Computed values

When Mg3Cd3SeTe5 [P3m1, trigonal] is calculated with DFT-r2SCAN, the calculated max. energy gap near EF is 1.200 eV and the calculated electronic gap between occupied and empty levels is 1.200 eV.
When RbF [Fm-3m, cubic] is calculated with RPBE (remark: doubtful: it includes the strain energy of another functional's geometry), the formation energy from the elements is -2.47 eV/atom. Experiment gives RbF (Fm-3m) a formation enthalpy of -557.7 kJ/mol (B1, 298.15 K).
When D019 NbCo3 is calculated with rVV10 (remark: doubtful: the average over energy may be far from the value at the Fermi level itself, and can even change the other way), the near-Fermi-level density of states (DOS, window half-width ≈ 0.4 eV) is 1.109 states/eV per atom.
When In4AsSb3 [Amm2, orthorhombic] is calculated with DFT-PBE, the calculated Eg is 0.00 eV.